Calculated properties

Within r2SCAN+rVV10, the reaction F* + aniline → NHPh* + HF on (111)-oriented TiN terminated by a full monolayer of fluorine instead of the next plane of nitrogen (lateral cell area: 0.93 nm²) is found to have a partial charge of the reacting F atom at the transition state from Bader analysis of -0.76 e, a partial charge of the reacting N atom at the transition state from Bader analysis of -1.31 e and a partial charge of the reacting H atom at the transition state from Bader analysis of 0.68 e.